- Cs3Ga2AlTe6 (space group I-4m2): r2SCAN+rVV10 (remark: with most of the surface rearranged) elongation of the Wulff shape 1.13, Wulff shape flatness 1, fractional area of the dominant set of symmetry-equivalent faces on the Wulff polyhedron 46 %, mean specific surface energy of the Wulff polyhedron 0.33 J/m², E_form (5 nm NP) -0.760 eV atom⁻¹, sphericity of the equilibrium crystal shape 0.91